Computed values

TiN (space group Fm-3m, no. 225), ordered alloy formed by replacing 1 out of every 8 Ti atoms with Sc, neutral Ti7ScN8 cell of symmetry Fm-3m, in tension along [100], other stresses relaxed | RPBE (remark: not checked against measurements; earlier instabilities weren't tested; the pure host has one before its peak) | ideal tensile strength (ITS, first local maximum in true stress): 27.5 GPa | ε_eng at peak tensile stress: 13.7 % | solute-induced relative change in the host's ideal strength in tension: -2.9 %
LiF(100) facet, ligand transfer F* + Sn(CH3)4 → CH3* + SnF(CH3)3, which hands CH3 to a top Li atom (originally bonded to 5 F), 1.18 nm² surface cell | HSE06-D3(BJ)//r2SCAN+rVV10 (remark: r2SCAN+rVV10 missed its lab check on barriers; a lower path may exist) | intrinsic activation energy (relative to the adsorbed reactant): 2.85 eV | energy of the TS referenced to the separated reactants: 2.21 eV | ETS − E_products(ads): 0.38 eV | max_(i<j) (Ej − Ei) along the reaction path, including desorption: 3.07 eV
amorphous InGaZnO4 with a surface OH density of 6.9 nm⁻², band of the Mo-O stretch of OH bonded to Mo (mixed with the bend of OH bonded to Ga; Mo-O stretch of O bonded to Ga and Mo; one mode per cell) at the reacting site after the step O-MoO2Cl* + H2O → O-MoO2(OH)* + HCl (earlier: MoO2Cl2 binds at O-H and loses Cl as HCl), cell area 1.2 nm² | rev-vdW-DF2 (remark: one small patch, and a learned potential made the glass; the product may have lower forms) | avg. bond length (stretching bonds): 1.843 Å
reaction Co(tmeda)Cl2* → Co(CH3N(CH2)CH2CH2N(CH3)CH3)Cl2* + H* on Co/Si-terminated CoSi(100) precovered with 5.1 CH3 per nm², 1.56 nm² cell, tmeda: tetramethylethylenediamine | RPBE//rev-vdW-DF2 (remark: the barrier may be too low, as DFT didn't follow the whole path; the reactant is unbound in this method, so this means little) | energy barrier for the surface reaction from the adsorbed initial state: 1.59 eV
In2O3 (Ia-3) with I on 1.04% of the O sites (4.8×10²⁰ cm⁻³), periodic array of neutral dopants, at the undoped r2SCAN lattice, no spin-orbit coupling | LAK on r2SCAN geometries (remark: the same calculation in HSE06 missed its lab check) | Moss–Burstein shift from rigid-band filling of the pure host to the same electron concentration: 0.821 eV | optical effective mass m*_opt from rigidly filling the undoped host's conduction band with as many electrons: 0.335 m0 | unscreened ħω_p (undoped host, rigid bands, same electron concentration): 1.40 eV
clean Si(100)-p(2×2) buckled-dimer surface after addition of 10.2 Br atoms per nm², recoil ejection of Br from the surface, kick along the outward normal to the Br atom, which has 1 Br-Si bond to the surface and is outermost, 1.18 nm² cell at 0 K, one trajectory after a recoil of 3.014 eV, the departing fragment being the kicked atoms with any ligands that hung on them, less any that have broken away | r2SCAN molecular dynamics | spin moment integrated in the departing fragment's atomic spheres at 21.94 fs: 0.00 μB | spin moment integrated in the departing fragment's atomic spheres at 41.2 fs: 0.00 μB | spin moment integrated in the departing fragment's atomic spheres at 72.99 fs: 0.00 μB | spin moment integrated in the departing fragment's atomic spheres at 112.74 fs: 0.00 μB | spin moment integrated in the departing fragment's atomic spheres at 220.06 fs: 0.06 μB | spin moment integrated in the departing fragment's atomic spheres at 295.57 fs: 0.08 μB
monoclinic HfO2 (space group P21/c, no. 14), N–Zr defect pair (N_O–Zr_Hf), defect charge +2, S = 1/2, O position (3 × Hf, d_avg = 2.08 Å), ~C1 point symmetry | r2SCAN on HSE06 geometries | total net spin on hafnium atoms: 0.01 electrons | total net spin on nitrogen atoms: 0.76 electrons | total net spin on oxygen atoms: 0.23 electrons | total net spin on zirconium atoms: -0.01 electrons
Al adatom/4H-SiC(0001):H (one H on each outermost Si) | PBEsol (remark: the same calculation in r2SCAN+rVV10 missed its lab check on barriers) | surface migration energy by the hopping mechanism, easiest direction: 0.067 eV
bare GaN(10-10), ordered monolayer of the phosphonic acid C6H2F5O3P (R-PO(OH)2 → RPO3H* + H*, R = pentafluorophenyl, H* on a surface anion) | optB88-vdW on rev-vdW-DF2 geometries (remark: this kind of calculation missed its lab check; at one density or more, protons moved, so the layer isn't quite the equation's product) | energetically most favorable coverage on a per-molecule basis (out of 2.43, 3.04 and 4.06): 3.04 molecules/nm²
clean β-Mo2N(001) slab, ordered monolayer of the amine C18H39N (R-NH2 → RNH2*, R = octadecyl), 5.54 molecules/nm², 1 per cell | r2SCAN+rVV10 on rev-vdW-DF2 geometries (remark: this kind of calculation missed its lab check; r2SCAN+rVV10's magnetism here may be an artefact; such changes were mostly too negative) | overlayer-induced change in work function ΔW: -2.54 eV
(0001) face of wurtzite-structure ZnO after hydroxylation, carrying 5.6 OH bridges per nm², surface Zn atom (bonded to 3 O, and to F of the adsorbate; 1.4 Å below the adsorbate-free surface's top heavy atom) beside reacted ClF3 (split into ClF2 (on O and Zn) and F (on Zn)), surface coverage 0.92 nm⁻² | r2SCAN+rVV10 (remark: the slab has an unscreened polarization field; other products may be lower) | shortest Zn–O bond: 1.93 Å | maximum bond distance r_max(Zn–O): 1.97 Å | distance from surface Zn to the bonded F atom of the adsorbate: 2.05 Å
Zn at the Σ11 [1-10] symmetric tilt grain boundary with (113) boundary plane in fcc Al, substitutional (Al replaced), solute loading 2.52 atoms per nm² | LAK + Landauer transport (remark: the same calculation in r2SCAN missed its lab check on pure metals' clean boundaries; may not be converged) | additional specific resistance due to the solute: 0.024 fΩ m² | area-specific resistance: 0.384 fΩ m² | average probability of electron reflection: 35.2 % | areal Landauer conductance: 0.9152 ×10¹⁵ S/m²
monoclinic ZrO2 (space group P21/c), Al on Zr's site next to N on O's site, charge +3, at a 3-fold site of O, C1 symmetry, local vibrational mode: the highest of 2, mainly a stretch of O-N | r²SCAN (remark: its lab check passed, but had no case like this) | harmonic frequency ω: 1249 1/cm | ω_harm (72-site cell, 1 k-point): 1262 1/cm | harmonic vibrational frequency with the defect's ¹⁴N replaced by ¹⁵N: 1225 1/cm | ω_harm (¹⁶O→¹⁸O, one O at 1.30 Å from defect N): 1223 1/cm
In-Ga-Zn oxide (amorphous, 3:1:2 metal atomic ratio), O atom (bonded to 3 In and 1 Ga; to 2 In and 1 Ga without the defect; 3.66 Å from the defect) at two interstitial H from a split H2 (charge 0; as one H on metal and a hydroxyl; the metals nearest to either H are Zn at 1.6 Å, Zn at 1.9 Å, Ga at 2.3 Å, Zn at 2.5 Å and In at 2.7 Å) | r²SCAN (remark: not checked against measurements; a learned potential made the glass; includes a lasting rearrangement of the glass; with the core hole its sign may differ) | initial-state O 1s core-level binding energy shift relative to the O average in the defect-free film: 0.49 eV | O 1s BE shift (initial state only, same atom, defective minus pristine): 0.52 eV
H2O(ads) → OH(ads) + H(ads) on acetylacetonate-covered Mo(110) (2.3 ligands/nm²), 1.75 nm² cell, acac: acetylacetonate | harmonic transition-state theory on rev-vdW-DF2 (remark: this method missed its lab check on clean surfaces' barriers; the layer has a lower arrangement that the search missed; the barrier may be too high, as the path starts above the reactants' lowest state; any barrier to entering the layer is left out) | common logarithm of the reaction probability per surface collision from the gas phase at 300 °C, layer blocking not included: -0.9
surface reaction SiH3CH3(ad) → SiH2CH3(ad) + H(ad) on the Si termination of C54-TiSi2(111) in the presence of 5.9 preadsorbed I atoms per nm², surface cell area 1.36 nm² | RPBE//rev-vdW-DF2 (remark: the layer has a lower arrangement that the search missed; the layer rearranges into a higher form than its reference, and a lower one may exist; the reactant is unbound in this method, so this means little) | energy barrier for the surface reaction from the adsorbed initial state: 1.17 eV
3C-SiC (F-43m) with V on 1.56% of the Si sites (7.6×10²⁰ cm⁻³), periodic array of neutral dopants, at the undoped r2SCAN lattice, site symmetry -42m, no spin-orbit coupling | TASK on r2SCAN geometries (remark: not checked against measurements; another form is close in energy, and other methods may prefer it) | root-mean-square matrix element for electron scattering by dopants, multiplied by the cell volume, at wavevector transfer 1.44 Å⁻¹ and 0.00 eV from the band edge: 3 eV Å³
clean MgO(100) surface, surface O atom (bonded to 5 Mg, and to Al of the adsorbate; 0.3 Å above the adsorbate-free surface's top heavy atom) beside intact adsorbed AlMe2(OiPr), surface coverage 0.71 nm⁻² | r2SCAN+rVV10 | shortest O–Mg bond: 2.15 Å | maximum bond distance r_max(O–Mg): 2.41 Å | distance from surface O to the bonded Al atom of the adsorbate: 1.83 Å
Ti substituting for W in an isolated 2H-WS2 monolayer biaxially compressed by 2% | HSE06 (remark: such values missed their lab check) | trap level Et − Ev (0/1−): 0.84 eV | trap depth Ec − Et (0/1−): 1.71 eV | ε(0/-1) vs. vacuum: -5.19 eV | trap level Et − Ev (1−/2−): 1.84 eV | trap depth Ec − Et (1−/2−): 0.71 eV | ε(-1/-2) vs. vacuum: -4.19 eV
Zn at the coincidence interface of Ir(111) with Ta-terminated WC-type TaN(0001), one solute atom per 1.02 nm², matched at 16:13 surface cells, rotated by 13.9°, TaN strained by 2.7% and 2.7% | r²SCAN (remark: not checked against measurements; an idealized interface, with no sites tried inside the TaN; the host has moments that may be an artifact; the conductor would break within itself first) | E_seg,FS (solute, bulk Ir substitutional site to TaN fracture surface, negative if bound): -0.55 eV
In-Ga-Zn oxide (amorphous, 1:1:4 metal atomic ratio), H atom (of a hydroxyl; nearest O at 0.995 and 1.67 Å; its O has Zn at 2.03 Å (which has 4 O), Zn at 2.12 Å (5 O), In at 2.14 Å (5 O)) at interstitial H (charge +1; as a hydroxyl; nearest metals Zn at 2.4 Å, Zn at 2.4 Å, Zn at 2.4 Å, Zn at 2.6 Å and In at 2.7 Å) | HSE06 on r2SCAN geometries (remark: such values missed their lab check, which had only other elements; a learned potential made the glass; includes a lasting rearrangement of the glass) | electric quadrupole coupling constant C_Q of the ²H nucleus: 0.202 MHz | EFG asymmetry parameter η: 0.05
β-Si3N4(0001) with 6.0 NH2 and 6.0 NH per nm², then modified (NH2 replaced by F: 0.7 per nm²), recoil ejection of SiF from the surface, SiF launched as a whole along the outward normal, its Si having 3 bonds to surface N and lying 2.32 Å below the outermost atom, 1.50 nm² surface cell, T = 0 K | r2SCAN+rVV10 on r2SCAN geometries (remark: not checked against measurements) | unrelaxed binding energy of SiF (cost of removal as a neutral unit, all atoms fixed): 13.41 eV
gas-phase reaction of platinum acetylacetonate, Pt(acac)2, with CH3 to form Pt(CH3C(O)CHC(CH2)O)(acac) and CH4, acac: acetylacetonate | PBE0-D3(BJ)//ωB97X-D3(BJ) (remark: the same calculation in ωB97M-V missed its lab check on transition metals' reaction enthalpies) | enthalpy change of the reaction at 298 K: -48.1 kJ/mol
the aqueous cleavage of the Si-Si bond of SiH(OH)2-SiH3 (a cluster model of silicon) by F⁻ with NH4⁺, 3 further explicit waters, etchant at 1 mol/L, its parts already together, associative path | ωB97M-V/SMD//B3LYP-D4 (remark: this method missed its lab check) | electronic energy of the product complex relative to the isolated reactants: -147.5 kJ/mol